Computed values

When In_Zn in Ba3 P4 Zn2 (No. 12) (1/8 substitution) is calculated with PET-OMat-S (machine-learned potential), the energy of substitution is 0.53 eV.

We ran DFT-PBEsol on Sn_Sb in Cu3 Gd3 Sb4 (No. 220) (1/16 substitution) and found that its energy of substitution is 0.72 eV.

We ran DFT-PBEsol on Sc substituting for Hf (next to 2 Au, 6 Hf and 5 Zn) in Hf4AuZn3 (Pmm2) (1 in 16) and found that its energy of substitution is -0.26 eV.

When Lu_Bi in alpha-Bi2Se3 (1/14 substitution) is calculated with SCAN+rVV10 (remark: doubtful: it includes the strain energy of another functional's geometry), the energy of substitution is -4.12 eV.

We ran DFT-PBEsol on W_Si (site 1 of 2) in 4H-SiC (1/16 substitution) (remark: doubtful) and found that its energy of substitution is 4.69 eV.

When F_O (site 1 of 3) in Cd1 Ga2 O4 (No. 40) (1/24 substitution) is calculated with DFT-HSE06 (remark: doubtful: it includes the strain energy of another functional's geometry), the energy of substitution is -0.18 eV.

When Al_Si (9-fold site) in Ir2 Si2 Ta1 Zr1 (No. 11) (1/8 substitution) is calculated with PET-OMAD-S (machine-learned potential), the energy of substitution is 0.94 eV.

When C_N in N1 Sn1 Y2 (No. 194) (1/8 substitution) is calculated with DFT-r2SCAN, the energy of substitution is 2.22 eV.

When As substituting for Sb (site 3 of 4) in HgGa4Sb4Te (R3m) (1 in 16) is calculated with DFT-HSE06 (remark: doubtful: it includes the strain energy of another functional's geometry), the energy of substitution is -0.15 eV.

We ran rev-vdW-DF2 on As_S (site 3 of 5) in Nb1 S5 Te3 W3 (No. 156) (1/15 substitution) (remark: doubtful: it includes the strain energy of another functional's geometry) and found that its energy of substitution is 1.67 eV.

When P substituting for Te in CuAlSeTe (Cc) (1 in 10) is calculated with DFT-r2SCAN, the energy of substitution is 0.55 eV.

We ran DFT-PBEsol on Pb_V in Si2 V1 (No. 153) (1/9 substitution) and found that its energy of substitution is 6.87 eV.